Within PET-OMAD-S (machine-learned potential), ordered InAs₀.₈Sb₀.₂ (R3̄m, rhombohedral) is found to have a frequency of the lowest Γ-point optical mode (negative values denote imaginary frequencies) of 40.11 cm⁻¹.
Pb2Pt2SSe3 (P4mm) was studied in DFT (PBEsol), where its frequency of the lowest Γ-point optical mode (negative values denote imaginary frequencies) equals 21.90 cm⁻¹.
Fe₃RhTa₄ (P4/mmm, tetragonal) was studied in DFT (PBEsol), where its frequency of the lowest Γ-point optical mode (negative values denote imaginary frequencies) equals 98.53 cm⁻¹.
Within SevenNet-0 (machine-learned potential), Mg3PtAg2 (P4/mmm) is found to have a frequency of the lowest Γ-point optical mode (negative values denote imaginary frequencies) of 65.79 cm⁻¹.
HfIrO₆Sr₂ (C2/m, monoclinic) was studied in MACE-MPA-0 (machine-learned potential), where its frequency of the lowest Γ-point optical mode (negative values denote imaginary frequencies) equals 55.28 cm⁻¹.
LaHgGa2Al4 (P4/mmm) was studied in DFT (PBEsol), where its frequency of the lowest Γ-point optical mode (negative values denote imaginary frequencies) equals 54.57 cm⁻¹.
Within MACE-MPA-0 (machine-learned potential), Ba₄Te₁₀Zr₃ (I4/mmm, tetragonal) is found to have a frequency of the lowest Γ-point optical mode (negative values denote imaginary frequencies) of -33.45 cm⁻¹.
Ga₃Mn₂ (P3̄m1, trigonal) was studied in PET-OMat-S (machine-learned potential), where its frequency of the lowest Γ-point optical mode (negative values denote imaginary frequencies) equals 92.29 cm⁻¹.
Within PET-OMat-S (machine-learned potential), NiGa2P3 (Cm) is found to have a frequency of the lowest Γ-point optical mode (negative values denote imaginary frequencies) of 68.17 cm⁻¹.
Al₅IrTa₂ (C2/m, monoclinic) was studied in PET-OMat-S (machine-learned potential), where its frequency of the lowest Γ-point optical mode (negative values denote imaginary frequencies) equals -60.15 cm⁻¹.
Within MACE-MPA-0 (machine-learned potential), Ti3Nb2Mo2 (C2/m) is found to have a frequency of the lowest Γ-point optical mode (negative values denote imaginary frequencies) of 108.4 cm⁻¹.
Within DFT (PBEsol), BaMoO₈V₂ (P3̄m1, trigonal) (remark: doubtful: the result may have an error that comes from the set-up or the analysis) is found to have a frequency of the lowest Γ-point optical mode (negative values denote imaginary frequencies) of -285.8 cm⁻¹.
Ni₄PdTi (F4̄3m, cubic) was studied in EAM (force field), where its frequency of the lowest Γ-point optical mode (negative values denote imaginary frequencies) equals 73.69 cm⁻¹.
F₆MgMnPb (P312, trigonal) was studied in PET-OMat-S (machine-learned potential), where its frequency of the lowest Γ-point optical mode (negative values denote imaginary frequencies) equals 78.63 cm⁻¹.
GeMoPt (Pnma, orthorhombic) was studied in PET-OMat-S (machine-learned potential), where its frequency of the lowest Γ-point optical mode (negative values denote imaginary frequencies) equals 65.83 cm⁻¹.
MgMo₂P₄Zn (P3̄m1, trigonal) was studied in MACE-MPA-0 (machine-learned potential), where its frequency of the lowest Γ-point optical mode (negative values denote imaginary frequencies) equals 62.10 cm⁻¹.